When GaYF6 [Fm-3m] ((001) in-plane biaxial strain of +2%, no out-of-plane cell relaxation) is calculated with HSE06, the theoretical band gap is 8.69 eV.
When Al3PAs2 [I-4m2] (at 2 GPa) is calculated with HSE06, the theoretical band gap is 2.09 eV.
We ran B3LYP on HgCd3S4 [P-43m] and found that its theoretical band gap is 1.88 eV.
In the lab, SnPbS2 (Pnma) shows an optical gap of 1.05 eV. We ran HSE06 on SnPbS2 [R-3m] and found that its theoretical band gap is 0.21 eV.
When MnSrCs2I2Br4 [I4/mmm] is calculated with M06-SX, the theoretical band gap is 4.84 eV.
We ran HSE06 on HfSc2MgO6 [R3] and found that its theoretical band gap is 6.39 eV.
When GaAl2PBi2 [P3m1] (on the lattice of GaAl2PSb2) is calculated with LDA, the theoretical band gap is 0.00 eV.
When Cu8Ag [I4/mmm] is calculated with HSEsol, the theoretical band gap is 0.00 eV.
We ran HSE12 on Pb4Sn2S2TeSe3 [C2] and found that its theoretical band gap is 0.67 eV.
When SnLiH [P2_1/m] is calculated with MS2, the theoretical band gap is 0.00 eV.
When Al6NbTa [P4/mmm] (at the lattice parameters of TaNbW6) is calculated with HSE06, the theoretical band gap is 0.00 eV.
We ran HISS on NiRh2YB [P4/mmm] and found that its theoretical band gap is 0.00 eV.